Relaxed structures from a DFT study of these cases:
- Si on Ga's site with added H near the interface of pseudomorphic Al0.25Ga0.75N on GaN(0001)
- Si on Ga's site near the interface of pseudomorphic Al0.25Ga0.75N on GaN(0001)

They can include metastable forms and reference structures, such as a clean host or a free molecule. Learned potentials proposed many of the starting structures, and made any amorphous part.

A periodic cell (Al20Ga139HN160Si, charge +2), relaxed in r2SCAN:
321
Lattice="12.7344 0 0 0 11.0283 0 0 0 25.7721" pbc="T T T"
N 3.182 1.836 0.67
N 6.366 1.839 0.714
N 9.549 1.838 0.668
N 12.733 1.839 0.715
N 1.589 4.593 0.714
N 4.776 4.594 0.713
N 7.956 4.594 0.715
N 11.142 4.594 0.714
N 3.183 7.352 0.712
N 6.366 7.351 0.668
N 9.549 7.353 0.715
N 12.732 7.35 0.668
N 1.591 10.106 0.714
N 4.773 10.107 0.712
N 7.959 10.106 0.711
N 11.139 10.106 0.713
Ga 1.596 0.92 1.343
Ga 4.769 0.92 1.343
Ga 7.963 0.921 1.342
Ga 11.135 0.921 1.343
Ga 3.182 3.669 1.343
Ga 9.549 3.669 1.344
Ga 1.585 6.436 1.342
Ga 4.779 6.436 1.343
Ga 7.952 6.436 1.345
Ga 11.146 6.435 1.345
Ga 6.366 9.184 1.343
Ga 12.732 9.183 1.343
Ga 6.365 3.675 1.355
Ga 12.733 3.675 1.355
Ga 3.182 9.189 1.353
Ga 9.549 9.19 1.355
N 1.592 0.921 3.297
N 4.772 0.921 3.296
N 7.959 0.921 3.296
N 11.139 0.921 3.297
N 3.182 3.675 3.296
N 6.365 3.677 3.304
N 9.549 3.675 3.298
N 12.732 3.677 3.304
N 1.588 6.435 3.297
N 4.775 6.435 3.296
N 7.955 6.435 3.298
N 11.142 6.435 3.298
N 3.182 9.191 3.303
N 6.365 9.189 3.296
N 9.549 9.191 3.304
N 12.732 9.189 3.297
Ga 3.182 1.839 3.935
Ga 6.365 1.838 3.932
Ga 9.549 1.839 3.936
Ga 12.733 1.838 3.932
Ga 1.591 4.597 3.932
Ga 4.773 4.597 3.932
Ga 7.958 4.596 3.933
Ga 11.14 4.596 3.934
Ga 3.182 7.353 3.932
Ga 6.365 7.354 3.936
Ga 9.549 7.353 3.934
Ga 12.733 7.354 3.936
Ga 1.59 10.111 3.932
Ga 4.774 10.111 3.932
Ga 7.956 10.111 3.932
Ga 11.142 10.111 3.932
N 3.182 1.841 5.892
N 6.365 1.84 5.89
N 9.549 1.841 5.894
N 12.732 1.841 5.891
N 1.59 4.598 5.891
N 4.773 4.598 5.889
N 7.957 4.598 5.892
N 11.141 4.598 5.893
N 3.182 7.355 5.889
N 6.365 7.356 5.892
N 9.549 7.355 5.892
N 12.733 7.355 5.893
N 1.59 10.112 5.89
N 4.774 10.112 5.89
N 7.956 10.113 5.89
N 11.141 10.113 5.89
Ga 1.59 0.922 6.519
Ga 4.774 0.921 6.521
Ga 7.956 0.922 6.521
Ga 11.141 0.922 6.52
Ga 3.183 3.679 6.52
Ga 6.364 3.678 6.519
Ga 9.549 3.679 6.52
Ga 12.733 3.679 6.521
Ga 1.592 6.437 6.519
Ga 4.772 6.436 6.52
Ga 7.956 6.436 6.518
Ga 11.141 6.436 6.52
Ga 3.182 9.193 6.521
Ga 6.365 9.194 6.52
Ga 9.548 9.196 6.519
Ga 12.733 9.195 6.519
N 1.591 0.924 8.48
N 4.774 0.923 8.482
N 7.955 0.924 8.484
N 11.14 0.923 8.482
N 3.183 3.681 8.482
N 6.363 3.68 8.483
N 9.549 3.681 8.485
N 12.732 3.681 8.488
N 1.592 6.439 8.481
N 4.772 6.437 8.481
N 7.955 6.438 8.481
N 11.141 6.439 8.485
N 3.183 9.194 8.485
N 6.365 9.196 8.482
N 9.548 9.199 8.483
N 12.732 9.198 8.482
Ga -0.001 1.839 9.105
Ga 3.183 1.842 9.105
Ga 6.363 1.842 9.109
Ga 9.549 1.841 9.104
Ga 1.595 4.602 9.104
Ga 4.772 4.601 9.11
Ga 7.954 4.6 9.099
Ga 11.14 4.601 9.106
Ga 0.003 7.36 9.1
Ga 3.183 7.356 9.109
Ga 6.361 7.359 9.101
Ga 9.546 7.361 9.096
Ga 1.591 10.115 9.107
Ga 4.775 10.115 9.11
Ga 7.954 10.115 9.11
Ga 11.141 10.115 9.109
N 3.183 1.843 11.068
N 6.364 1.844 11.077
N 9.548 1.843 11.071
N 12.733 1.837 11.073
N 1.597 4.604 11.07
N 4.773 4.604 11.081
N 7.954 4.603 11.068
N 11.138 4.607 11.088
N 0.004 7.364 11.066
N 3.185 7.354 11.078
N 6.361 7.36 11.066
N 9.543 7.364 11.066
N 1.59 10.117 11.072
N 4.778 10.116 11.077
N 7.952 10.116 11.08
N 11.141 10.118 11.079
Ga 1.596 0.924 11.697
Ga 4.772 0.924 11.701
Ga 7.954 0.926 11.698
Ga 11.139 0.927 11.702
Ga 0.012 3.676 11.667
Ga 3.184 3.678 11.698
Ga 6.363 3.682 11.69
Ga 9.535 3.677 11.677
Ga 1.592 6.44 11.698
Ga 4.777 6.442 11.705
Ga 7.95 6.442 11.672
Ga 11.14 6.464 11.661
Ga 0.001 9.201 11.698
Ga 3.183 9.197 11.688
Ga 6.362 9.191 11.704
Ga 9.546 9.201 11.688
N 0.001 3.686 13.637
N 7.924 6.456 13.646
N 3.183 9.196 13.645
N 1.622 0.944 13.669
N 4.747 0.941 13.672
N 7.986 0.946 13.67
N 11.104 0.949 13.679
N 3.182 3.644 13.67
N 6.374 3.688 13.66
N 9.541 3.662 13.676
N 1.558 6.457 13.672
N 4.815 6.46 13.687
N 11.158 6.5 13.66
N 6.368 9.147 13.686
N 9.544 9.193 13.659
N 12.732 9.167 13.67
Ga 11.145 4.652 14.093
Ga 9.516 7.362 14.248
Ga 0.006 1.837 14.271
Al 3.185 1.84 14.266
Ga 6.364 1.844 14.278
Al 9.538 1.846 14.26
Ga 1.599 4.602 14.276
Ga 4.768 4.599 14.273
Ga 7.949 4.623 14.258
Al 6.38 7.348 14.263
Al 0.006 7.37 14.252
Ga 3.185 7.362 14.273
Ga 1.594 10.115 14.274
Ga 4.773 10.112 14.275
Ga 7.951 10.121 14.272
Ga 11.141 10.116 14.275
H 11.137 3.51 15.792
N 3.188 1.828 16.165
N 6.38 1.901 16.24
N 9.537 1.882 16.17
N 12.73 1.875 16.243
N 11.178 4.449 16.216
N 1.582 4.58 16.24
N 4.803 4.582 16.233
N 6.505 7.276 16.213
N 12.703 7.326 16.156
N 3.203 7.387 16.237
N 1.619 10.076 16.235
N 4.762 10.074 16.238
N 7.988 10.095 16.234
N 11.09 10.073 16.238
N 7.91 4.741 16.288
N 9.416 7.288 16.277
Ga 1.605 0.905 16.848
Ga 4.778 0.92 16.846
Ga 1.599 6.434 16.85
Al 3.189 9.189 16.843
Al 9.524 9.195 16.846
Ga 12.73 9.187 16.848
Ga 7.955 0.923 16.851
Ga 11.128 0.916 16.857
Al 0.112 3.644 16.908
Ga 3.199 3.657 16.85
Al 6.337 3.695 16.851
Ga 9.426 3.666 16.932
Ga 4.78 6.42 16.855
Si 7.937 6.439 16.852
Ga 11.13 6.483 16.852
Ga 6.381 9.191 16.855
N 7.92 6.449 18.634
N 6.365 3.677 18.728
N 3.183 9.187 18.728
N 9.547 9.178 18.722
N 1.623 0.93 18.798
N 4.745 0.935 18.796
N 7.992 0.934 18.798
N 11.104 0.934 18.801
N 3.185 3.632 18.8
N 9.535 3.638 18.831
N 0.011 3.668 18.759
N 1.56 6.447 18.795
N 4.808 6.447 18.794
N 11.169 6.421 18.766
N 6.368 9.149 18.793
N 12.728 9.14 18.793
Ga 0.004 1.825 19.431
Al 3.184 1.83 19.414
Ga 6.363 1.838 19.419
Al 9.546 1.819 19.43
Ga 1.602 4.592 19.436
Ga 4.773 4.587 19.423
Ga 7.93 4.585 19.424
Ga 11.156 4.572 19.431
Al 0.006 7.344 19.408
Ga 3.182 7.362 19.416
Al 6.354 7.356 19.387
Ga 9.553 7.357 19.396
Ga 1.597 10.097 19.416
Ga 4.764 10.105 19.415
Ga 7.962 10.104 19.419
Ga 11.137 10.099 19.416
N 3.183 1.832 21.295
N 9.549 1.834 21.302
N 6.379 7.341 21.264
N 12.727 7.343 21.285
N 9.542 7.377 21.332
N 6.368 1.875 21.363
N 12.732 1.868 21.371
N 1.56 4.572 21.373
N 4.806 4.572 21.364
N 7.921 4.586 21.352
N 11.174 4.57 21.364
N 3.184 7.386 21.361
N 1.622 10.083 21.362
N 4.744 10.084 21.36
N 7.991 10.086 21.36
N 11.106 10.083 21.359
Ga 1.6 0.915 21.984
Ga 4.768 0.918 21.981
Ga 7.962 0.918 21.985
Ga 11.134 0.915 21.987
Al 0.002 3.669 21.985
Ga 3.184 3.66 21.987
Al 6.362 3.673 21.98
Ga 9.547 3.664 21.982
Ga 1.584 6.435 21.983
Ga 4.784 6.434 21.974
Ga 7.949 6.438 21.988
Ga 11.147 6.431 21.98
Al 3.183 9.186 21.978
Ga 6.366 9.175 21.973
Al 9.548 9.184 21.972
Ga 12.732 9.176 21.978
N 1.626 0.935 23.93
N 4.74 0.936 23.927
N 7.992 0.934 23.929
N 11.105 0.934 23.93
N 3.183 3.633 23.931
N 9.546 3.635 23.925
N 6.368 3.674 23.863
N 12.732 3.673 23.867
N 1.555 6.451 23.928
N 4.812 6.452 23.921
N 7.923 6.452 23.926
N 11.173 6.451 23.922
N 6.366 9.144 23.919
N 12.732 9.146 23.924
N 3.182 9.188 23.863
N 9.549 9.182 23.856
Ga -0.001 1.839 24.542
Al 3.183 1.834 24.549
Ga 6.365 1.84 24.541
Al 9.549 1.835 24.548
Ga 1.587 4.59 24.541
Ga 4.779 4.591 24.539
Ga 7.953 4.59 24.543
Ga 11.145 4.59 24.541
Al 12.732 7.35 24.547
Ga 3.183 7.355 24.538
Al 6.365 7.35 24.548
Ga 9.55 7.355 24.543
Ga 1.595 10.103 24.54
Ga 4.771 10.103 24.537
Ga 7.962 10.101 24.537
Ga 11.136 10.101 24.539

A periodic cell (Al20Ga139HN160Si, charge +2), relaxed in r2SCAN:
321
Lattice="12.7344 0 0 0 11.0283 0 0 0 25.7721" pbc="T T T"
N -0.001 1.84 0.724
N 3.183 1.838 0.674
N 6.367 1.841 0.722
N 9.55 1.84 0.678
N 1.589 4.594 0.721
N 4.778 4.595 0.718
N 7.957 4.594 0.724
N 11.142 4.594 0.722
N 3.184 7.354 0.717
N 6.367 7.352 0.675
N 9.55 7.353 0.724
N 12.732 7.351 0.675
N 1.593 10.108 0.719
N 4.773 10.108 0.717
N 7.959 10.109 0.719
N 11.14 10.109 0.72
Ga 1.597 0.921 1.342
Ga 4.769 0.921 1.341
Ga 7.964 0.923 1.344
Ga 11.136 0.922 1.345
Ga 3.183 3.67 1.34
Ga 9.55 3.671 1.348
Ga 1.587 6.437 1.34
Ga 4.779 6.437 1.341
Ga 7.952 6.436 1.347
Ga 11.148 6.435 1.345
Ga 0 9.185 1.34
Ga 6.365 9.185 1.341
Ga -0.001 3.677 1.356
Ga 6.366 3.677 1.357
Ga 3.183 9.19 1.354
Ga 9.55 9.191 1.352
N 1.595 0.919 3.298
N 4.771 0.919 3.297
N 7.962 0.92 3.304
N 11.138 0.92 3.305
N 3.184 3.673 3.297
N 6.368 3.678 3.313
N 9.55 3.674 3.31
N 12.733 3.678 3.312
N 1.592 6.435 3.297
N 4.775 6.435 3.297
N 7.955 6.432 3.306
N 11.145 6.432 3.305
N 0.001 9.189 3.297
N 3.183 9.19 3.307
N 6.365 9.189 3.298
N 9.55 9.191 3.303
Ga 0.004 1.835 3.924
Ga 3.184 1.838 3.934
Ga 6.363 1.835 3.925
Ga 9.55 1.838 3.941
Ga 1.596 4.598 3.926
Ga 4.771 4.598 3.927
Ga 7.96 4.595 3.938
Ga 11.141 4.595 3.937
Ga 0.005 7.354 3.93
Ga 3.183 7.353 3.932
Ga 6.362 7.354 3.931
Ga 9.55 7.354 3.925
Ga 1.592 10.109 3.931
Ga 4.774 10.11 3.932
Ga 7.957 10.106 3.927
Ga 11.144 10.106 3.926
N 0.006 1.834 5.883
N 3.184 1.839 5.894
N 6.36 1.834 5.884
N 9.55 1.839 5.915
N 1.598 4.599 5.886
N 4.77 4.598 5.886
N 7.961 4.594 5.914
N 11.141 4.594 5.913
N 0.007 7.354 5.888
N 3.184 7.352 5.893
N 6.36 7.354 5.889
N 9.55 7.358 5.885
N 1.593 10.109 5.892
N 4.774 10.109 5.892
N 7.956 10.103 5.887
N 11.145 10.102 5.886
Ga 1.597 0.916 6.521
Ga 4.77 0.916 6.523
Ga 7.943 0.908 6.503
Ga 11.158 0.908 6.501
Ga 0.017 3.669 6.5
Ga 3.184 3.676 6.521
Ga 6.35 3.669 6.502
Ga 9.551 3.676 6.53
Ga 1.595 6.434 6.522
Ga 4.771 6.433 6.522
Ga 7.956 6.45 6.502
Ga 11.146 6.451 6.5
Ga 0.005 9.191 6.52
Ga 3.184 9.189 6.525
Ga 6.362 9.191 6.521
Ga 9.55 9.194 6.519
N 1.595 0.918 8.483
N 4.773 0.917 8.485
N 7.934 0.898 8.464
N 11.167 0.898 8.461
N 0.028 3.665 8.463
N 3.185 3.674 8.484
N 6.34 3.665 8.465
N 1.593 6.432 8.486
N 4.773 6.43 8.486
N 7.953 6.463 8.464
N 11.149 6.464 8.461
N 0.006 9.191 8.483
N 3.184 9.188 8.489
N 6.36 9.192 8.483
N 9.55 9.195 8.486
N 9.553 3.675 8.577
Ga 9.551 1.741 9.025
Ga 7.88 4.64 9.026
Ga 11.225 4.644 9.026
Ga 0.009 1.831 9.111
Ga 3.184 1.837 9.115
Ga 6.357 1.832 9.114
Ga 1.608 4.597 9.117
Ga 4.761 4.598 9.121
Ga 0.014 7.363 9.116
Ga 3.184 7.352 9.12
Ga 6.352 7.364 9.113
Ga 9.552 7.36 9.109
Ga 1.596 10.111 9.117
Ga 4.772 10.111 9.12
Ga 7.948 10.095 9.12
Ga 11.152 10.095 9.118
N 9.551 1.792 11.02
Ga 9.559 3.67 10.981
N 7.93 4.613 11.025
N 11.18 4.621 11.025
N 3.184 1.838 11.074
N 6.37 1.84 11.08
N 12.73 1.836 11.075
N 1.593 4.595 11.08
N 4.778 4.597 11.088
N 3.185 7.348 11.085
N 9.551 7.347 11.074
N 6.367 7.351 11.074
N 12.731 7.351 11.078
N 1.589 10.111 11.079
N 4.78 10.11 11.084
N 7.955 10.109 11.087
N 11.142 10.11 11.083
Ga 1.595 0.918 11.714
Ga 4.771 0.919 11.716
Ga 7.95 0.917 11.716
Ga 11.149 0.916 11.718
Ga 0.008 3.668 11.703
Ga 3.183 3.672 11.714
Ga 6.364 3.672 11.71
Ga 1.591 6.434 11.717
Ga 4.777 6.436 11.722
Ga 7.958 6.441 11.697
Ga 11.14 6.445 11.716
Ga 0.003 9.19 11.716
Ga 3.182 9.191 11.704
Ga 6.363 9.185 11.721
Ga 9.55 9.189 11.708
H 9.461 3.747 12.927
N 1.617 0.94 13.676
N 4.75 0.94 13.681
N 7.992 0.939 13.678
N 11.098 0.939 13.682
N 3.181 3.639 13.677
N 6.377 3.687 13.67
N 12.723 3.678 13.652
N 7.924 6.448 13.66
N 1.556 6.452 13.683
N 4.815 6.456 13.697
N 11.159 6.452 13.691
N 6.367 9.145 13.695
N 3.182 9.193 13.655
N 9.545 9.176 13.67
N 12.731 9.157 13.678
N 9.527 3.659 13.932
Al 3.182 1.836 14.282
Ga 6.367 1.84 14.301
Al 9.544 1.789 14.338
Ga 12.732 1.836 14.3
Ga 1.593 4.595 14.295
Ga 4.76 4.595 14.295
Ga 11.194 4.624 14.349
Al 6.379 7.349 14.285
Ga 9.53 7.342 14.293
Al -0.001 7.36 14.283
Ga 3.181 7.358 14.293
Ga 1.591 10.112 14.294
Ga 4.771 10.11 14.293
Ga 7.954 10.108 14.295
Ga 11.142 10.102 14.297
Ga 7.891 4.653 14.365
N 3.186 1.831 16.174
N 9.537 1.853 16.213
N 1.557 4.575 16.249
N 4.802 4.577 16.249
N 6.502 7.276 16.228
N 12.707 7.351 16.178
N 1.621 10.086 16.249
N 7.986 10.1 16.25
N 6.381 1.905 16.255
N 12.726 1.868 16.253
N 11.179 4.583 16.283
N 7.914 4.745 16.338
N 9.409 7.308 16.305
N 3.201 7.386 16.25
N 4.761 10.077 16.25
N 11.089 10.071 16.252
Ga 1.598 0.917 16.862
Ga 4.775 0.926 16.861
Ga 7.955 0.928 16.883
Ga 11.134 0.914 16.877
Al 0.009 3.667 16.873
Ga 3.176 3.662 16.862
Al 6.346 3.697 16.882
Ga 9.564 3.684 16.891
Ga 1.583 6.435 16.86
Ga 4.779 6.419 16.87
Si 7.945 6.449 16.88
Ga 11.144 6.428 16.888
Al 3.185 9.191 16.857
Ga 6.382 9.192 16.871
Al 9.525 9.19 16.866
Ga 12.731 9.185 16.865
N 7.921 6.461 18.658
N 3.182 9.191 18.741
N 9.544 9.191 18.742
N 1.623 0.938 18.811
N 4.743 0.939 18.809
N 7.987 0.94 18.824
N 11.106 0.937 18.82
N 3.181 3.638 18.811
N 9.547 3.644 18.823
N 6.362 3.68 18.753
N 12.733 3.674 18.753
N 1.555 6.453 18.808
N 4.807 6.452 18.808
N 11.169 6.455 18.821
N 6.367 9.154 18.809
N 12.73 9.153 18.812
Ga 0.002 1.841 19.433
Al 3.181 1.837 19.423
Ga 6.361 1.843 19.435
Al 9.549 1.835 19.432
Ga 1.585 4.592 19.43
Ga 4.769 4.591 19.434
Ga 7.947 4.584 19.416
Ga 11.155 4.59 19.439
Al 0.003 7.357 19.427
Ga 3.177 7.363 19.424
Al 6.355 7.359 19.401
Ga 9.558 7.371 19.416
Ga 1.596 10.107 19.426
Ga 4.763 10.109 19.425
Ga 7.962 10.111 19.436
Ga 11.138 10.107 19.431
N 3.183 1.838 21.305
N 9.548 1.841 21.31
N 6.378 7.346 21.279
N 12.732 7.353 21.307
N 6.366 1.879 21.379
N 12.733 1.875 21.38
N 1.558 4.577 21.377
N 4.805 4.577 21.376
N 7.924 4.59 21.356
N 11.174 4.577 21.38
N 3.184 7.39 21.372
N 9.538 7.386 21.356
N 1.623 10.09 21.375
N 4.743 10.089 21.373
N 7.99 10.091 21.378
N 11.106 10.089 21.377
Ga 1.598 0.922 21.988
Ga 4.767 0.923 21.989
Ga 7.964 0.925 21.991
Ga 11.134 0.923 21.991
Al 0 3.675 21.99
Ga 3.18 3.667 21.989
Al 6.365 3.68 21.984
Ga 9.549 3.671 21.986
Ga 1.585 6.437 21.988
Ga 4.783 6.439 21.98
Ga 7.949 6.439 21.994
Ga 11.148 6.438 21.985
Ga 0 9.184 21.988
Al 3.182 9.191 21.984
Ga 6.366 9.18 21.981
Al 9.547 9.19 21.985
N 1.625 0.94 23.938
N 4.741 0.939 23.937
N 7.992 0.939 23.939
N 11.106 0.939 23.939
N 3.183 3.637 23.938
N 9.547 3.638 23.935
N 6.369 3.679 23.871
N 12.732 3.676 23.877
N 1.556 6.454 23.937
N 4.812 6.455 23.93
N 7.923 6.453 23.936
N 11.173 6.455 23.934
N 6.366 9.147 23.931
N 3.183 9.191 23.871
N 9.549 9.187 23.872
N 12.733 9.151 23.937
Ga -0.001 1.842 24.545
Ga 6.366 1.844 24.543
Ga 1.587 4.593 24.544
Ga 4.78 4.594 24.54
Ga 7.954 4.593 24.547
Ga 11.145 4.594 24.543
Ga 3.184 7.358 24.539
Ga 9.55 7.357 24.547
Ga 1.596 10.107 24.542
Ga 4.771 10.106 24.54
Ga 7.961 10.106 24.541
Ga 11.137 10.107 24.542
Al 3.183 1.838 24.551
Al 9.549 1.839 24.552
Al 6.366 7.353 24.552
Al 12.733 7.353 24.55

A periodic cell (Al20Ga139HN160Si, charge +1, net moment 1 μB), relaxed in r2SCAN:
321
Lattice="12.7344 0 0 0 11.0283 0 0 0 25.7721" pbc="T T T"
N -0.001 1.84 0.72
N 3.183 1.838 0.671
N 6.367 1.841 0.719
N 9.55 1.84 0.674
N 1.589 4.594 0.718
N 4.777 4.595 0.715
N 7.957 4.595 0.721
N 11.142 4.594 0.718
N 3.184 7.354 0.714
N 6.367 7.352 0.672
N 9.55 7.353 0.72
N 12.733 7.352 0.671
N 1.593 10.108 0.716
N 4.773 10.108 0.714
N 7.959 10.109 0.715
N 11.14 10.109 0.717
Ga 1.598 0.921 1.341
Ga 4.769 0.921 1.34
Ga 7.964 0.923 1.342
Ga 11.136 0.922 1.343
Ga 3.183 3.67 1.339
Ga 9.55 3.671 1.346
Ga 1.587 6.437 1.339
Ga 4.779 6.437 1.34
Ga 7.952 6.436 1.345
Ga 11.148 6.435 1.344
Ga 0 9.185 1.339
Ga 6.365 9.185 1.34
Ga -0.001 3.677 1.355
Ga 6.366 3.677 1.356
Ga 3.183 9.19 1.353
Ga 9.55 9.191 1.351
N 1.596 0.919 3.294
N 4.771 0.919 3.294
N 7.962 0.92 3.299
N 11.138 0.92 3.3
N -0.001 3.678 3.307
N 3.184 3.673 3.293
N 6.367 3.678 3.308
N 9.55 3.674 3.305
N 1.592 6.435 3.293
N 4.775 6.435 3.294
N 7.955 6.433 3.301
N 11.145 6.433 3.301
N 0.001 9.189 3.293
N 3.183 9.19 3.303
N 6.365 9.189 3.294
N 9.55 9.191 3.299
Ga 0.004 1.835 3.924
Ga 3.184 1.838 3.934
Ga 6.363 1.835 3.924
Ga 9.55 1.838 3.94
Ga 1.596 4.598 3.926
Ga 4.771 4.598 3.927
Ga 7.96 4.595 3.937
Ga 11.141 4.595 3.936
Ga 0.005 7.354 3.93
Ga 3.183 7.353 3.932
Ga 6.362 7.354 3.931
Ga 9.55 7.354 3.924
Ga 1.592 10.109 3.932
Ga 4.774 10.11 3.932
Ga 7.957 10.106 3.926
Ga 11.144 10.106 3.926
N 0.006 1.834 5.879
N 3.184 1.839 5.891
N 6.36 1.834 5.88
N 9.55 1.839 5.909
N 1.598 4.599 5.883
N 4.77 4.599 5.883
N 7.961 4.594 5.908
N 11.141 4.594 5.907
N 0.007 7.355 5.885
N 3.184 7.353 5.89
N 6.36 7.355 5.886
N 9.55 7.358 5.88
N 1.593 10.109 5.889
N 4.773 10.11 5.889
N 7.956 10.103 5.883
N 11.144 10.103 5.883
Ga 1.596 0.916 6.522
Ga 4.771 0.916 6.524
Ga 7.943 0.909 6.503
Ga 11.157 0.908 6.501
Ga 0.016 3.669 6.501
Ga 3.184 3.676 6.522
Ga 6.351 3.669 6.502
Ga 9.551 3.676 6.53
Ga 1.595 6.434 6.523
Ga 4.772 6.433 6.523
Ga 7.956 6.45 6.502
Ga 11.145 6.45 6.5
Ga 0.004 9.191 6.521
Ga 3.184 9.189 6.526
Ga 6.362 9.191 6.521
Ga 9.55 9.194 6.52
N 1.595 0.918 8.482
N 4.773 0.917 8.484
N 7.934 0.899 8.462
N 11.166 0.899 8.459
N 0.028 3.665 8.461
N 3.185 3.674 8.482
N 6.34 3.665 8.463
N 1.594 6.432 8.484
N 4.773 6.431 8.484
N 7.953 6.462 8.461
N 11.149 6.464 8.459
N 0.007 9.192 8.482
N 3.185 9.189 8.488
N 6.36 9.192 8.482
N 9.55 9.195 8.485
N 9.553 3.675 8.565
Ga 9.551 1.746 9.027
Ga 7.884 4.638 9.028
Ga 11.221 4.642 9.028
Ga 0.008 1.831 9.112
Ga 3.184 1.837 9.116
Ga 6.358 1.833 9.115
Ga 1.607 4.597 9.118
Ga 4.762 4.598 9.122
Ga 0.013 7.363 9.117
Ga 3.184 7.352 9.122
Ga 6.353 7.363 9.114
Ga 9.552 7.359 9.109
Ga 1.595 10.111 9.118
Ga 4.773 10.111 9.121
Ga 7.949 10.096 9.121
Ga 11.152 10.097 9.119
N 9.551 1.79 11.02
Ga 9.559 3.671 11.009
N 7.927 4.615 11.024
N 11.182 4.622 11.024
N 3.184 1.838 11.075
N 6.369 1.84 11.081
N 12.73 1.836 11.076
N 1.594 4.595 11.081
N 4.777 4.597 11.088
N 3.184 7.348 11.086
N 9.55 7.348 11.075
N 6.366 7.352 11.075
N 12.732 7.352 11.079
N 1.589 10.111 11.08
N 4.779 10.111 11.085
N 7.954 10.108 11.088
N 11.142 10.11 11.084
Ga 1.595 0.918 11.715
Ga 4.771 0.919 11.717
Ga 7.951 0.918 11.717
Ga 11.149 0.916 11.72
Ga 0.008 3.669 11.704
Ga 3.183 3.672 11.716
Ga 6.364 3.672 11.711
Ga 1.59 6.434 11.718
Ga 4.777 6.436 11.723
Ga 7.957 6.442 11.698
Ga 11.141 6.445 11.716
Ga 0.003 9.19 11.717
Ga 3.182 9.191 11.705
Ga 6.362 9.185 11.723
Ga 9.55 9.19 11.709
H 9.463 3.738 12.939
N 1.618 0.94 13.68
N 4.75 0.94 13.685
N 7.993 0.939 13.682
N 11.099 0.939 13.686
N 3.181 3.639 13.681
N 6.377 3.687 13.674
N 12.724 3.677 13.656
N 7.924 6.449 13.664
N 1.557 6.452 13.687
N 4.816 6.456 13.701
N 11.16 6.452 13.695
N 6.367 9.145 13.699
N 3.183 9.193 13.658
N 9.546 9.176 13.674
N 12.732 9.157 13.682
N 9.527 3.658 13.947
Al 3.182 1.836 14.283
Ga 6.367 1.841 14.303
Al 9.544 1.786 14.343
Ga 12.732 1.836 14.301
Ga 1.593 4.595 14.296
Ga 4.761 4.595 14.296
Al 6.378 7.349 14.286
Ga 9.531 7.342 14.294
Al -0.001 7.36 14.285
Ga 3.181 7.358 14.294
Ga 1.591 10.112 14.296
Ga 4.771 10.11 14.295
Ga 7.954 10.108 14.297
Ga 11.142 10.101 14.298
Ga 11.195 4.625 14.352
Ga 7.89 4.654 14.367
N 3.186 1.831 16.178
N 9.537 1.851 16.219
N 6.502 7.276 16.232
N 12.707 7.351 16.181
N 6.381 1.905 16.26
N 12.726 1.868 16.258
N 1.557 4.574 16.254
N 4.802 4.577 16.254
N 11.18 4.583 16.289
N 7.913 4.746 16.344
N 9.408 7.308 16.311
N 3.201 7.386 16.254
N 1.621 10.085 16.253
N 4.761 10.077 16.255
N 7.986 10.1 16.255
N 11.089 10.07 16.256
Ga 1.597 0.917 16.862
Ga 4.775 0.926 16.861
Ga 7.955 0.927 16.884
Ga 11.134 0.913 16.878
Al 0.009 3.667 16.874
Ga 3.176 3.661 16.862
Al 6.346 3.697 16.883
Ga 9.563 3.684 16.891
Ga 1.583 6.435 16.86
Ga 4.779 6.419 16.87
Si 7.944 6.449 16.882
Ga 11.143 6.429 16.888
Al 3.185 9.191 16.858
Ga 6.381 9.191 16.871
Al 9.524 9.189 16.867
Ga 12.731 9.185 16.865
N 7.92 6.461 18.663
N 3.183 9.191 18.744
N 9.544 9.191 18.745
N 1.623 0.938 18.814
N 4.743 0.939 18.812
N 7.987 0.939 18.827
N 11.107 0.937 18.823
N 3.181 3.637 18.814
N 9.547 3.644 18.826
N -0.001 3.674 18.756
N 6.362 3.68 18.756
N 1.555 6.453 18.811
N 4.807 6.451 18.811
N 11.169 6.455 18.824
N 6.367 9.153 18.812
N 12.731 9.153 18.815
Ga 0.002 1.841 19.432
Al 3.181 1.837 19.422
Ga 6.361 1.842 19.434
Al 9.549 1.835 19.431
Ga 1.586 4.592 19.429
Ga 4.769 4.591 19.433
Ga 7.947 4.584 19.415
Ga 11.155 4.59 19.438
Al 0.003 7.357 19.427
Ga 3.177 7.363 19.423
Al 6.355 7.359 19.401
Ga 9.557 7.37 19.416
Ga 1.596 10.107 19.425
Ga 4.763 10.109 19.424
Ga 7.961 10.11 19.435
Ga 11.138 10.106 19.43
N 3.183 1.837 21.306
N 9.548 1.841 21.311
N 6.377 7.346 21.28
N 12.732 7.353 21.307
N 6.366 1.879 21.38
N 12.733 1.875 21.381
N 1.558 4.577 21.378
N 4.805 4.577 21.377
N 7.923 4.59 21.356
N 11.174 4.577 21.381
N 3.184 7.39 21.373
N 9.538 7.386 21.357
N 1.623 10.09 21.375
N 4.743 10.089 21.374
N 7.99 10.091 21.379
N 11.106 10.088 21.378
Ga 1.598 0.922 21.987
Ga 4.767 0.923 21.987
Ga 7.963 0.925 21.99
Ga 11.134 0.923 21.989
Al 0 3.675 21.989
Ga 3.18 3.667 21.988
Al 6.364 3.68 21.983
Ga 9.549 3.671 21.985
Ga 1.585 6.437 21.986
Ga 4.783 6.439 21.979
Ga 7.949 6.439 21.992
Ga 11.147 6.438 21.983
Ga 0 9.183 21.987
Al 3.182 9.191 21.983
Ga 6.366 9.18 21.98
Al 9.547 9.19 21.984
N 1.626 0.94 23.936
N 4.741 0.939 23.936
N 7.993 0.939 23.938
N 11.106 0.94 23.938
N 3.183 3.636 23.936
N 9.547 3.638 23.933
N 6.369 3.679 23.869
N 12.732 3.676 23.875
N 1.556 6.454 23.935
N 4.812 6.455 23.929
N 7.923 6.453 23.935
N 11.174 6.455 23.932
N 6.366 9.147 23.929
N -0.001 9.15 23.936
N 3.183 9.191 23.87
N 9.549 9.187 23.87
Ga -0.001 1.842 24.543
Al 3.183 1.838 24.549
Ga 6.366 1.844 24.542
Ga 1.587 4.593 24.542
Ga 4.78 4.594 24.538
Ga 7.954 4.593 24.546
Ga 11.145 4.594 24.541
Al -0.001 7.353 24.548
Ga 3.184 7.358 24.538
Ga 9.55 7.357 24.545
Ga 1.596 10.107 24.54
Ga 4.77 10.106 24.539
Ga 7.961 10.106 24.539
Ga 11.137 10.107 24.541
Al 9.549 1.839 24.55
Al 6.366 7.353 24.551
